Computed values

| compound | symmetry | system | theory | remark | result |
|---|---|---|---|---|---|
| ZrFeRhGa | F-43m, cubic | neutral V_Fe center, supercell of 32 atoms | r2SCAN | - | D(E) averaged from about 0.4 eV below to about 0.4 eV above EF 0.323 states/eV per atom |
| La2ScFeO6 | P-1 | - | HSE06 | not the ground state | calculated energy separation between the highest filled and lowest empty states 3.354 eV; largest local magnetic moment (spin contribution) 4.163 μ_B |
| Rb2K2BeAs2 | R-3m | (11-20) surface, 8.5 Å film | PBEsol | - | specific surface energy 0.3 J/m2 |
| Zr2FeSi2 | C2/m | - | PBEsol | - | mean atomic volume 16 A^3/atom |
| Ag4Cu3Al | R3m, rhombohedral | - | EAM (force field) | - | mean atomic volume 15 A^3/atom |
| ScRuNiSi2 | I-4m2, tetragonal | - | PBEsol | - | D(E) averaged from about 0.2 eV below to about 0.2 eV above EF 0.467 states/eV per atom; GH 83.97 GPa; VRH-averaged elastic modulus E 216.4 GPa; C11 253.3 GPa; C12 140.3 GPa; C13 112.2 GPa |
| CsK3Na4Se2Te2 | I4mm | - | rev-vdW-DF2 | doubtful: it includes the strain energy of another functional's geometry | heat of formation -1.1 eV atom⁻¹ |
| Cd2Zn2Se3Te | R3m, rhombohedral | - | r2SCAN | - | heat of formation -0.7 eV atom⁻¹ |